DFT results

With HSE06, we obtain for Mg₃HgS₂Se₂ in Pmm2 a calculated bandgap energy of 2.27 eV.
Calculations on TiIr7 in Fm-3m (+2% biaxial strain in the (001) plane) with HISS+SOC yield a calculated bandgap energy of 0.00 eV.
With r2SCAN, we obtain for Nb₂FePtSn₂ in I4̄2d (biaxially strained by -3% in the (100) plane) a calculated bandgap energy of 0.60 eV.
With r2SCAN, we obtain for NbRh2 in Cmcm (on the lattice of WRh2) a calculated bandgap energy of 0.00 eV.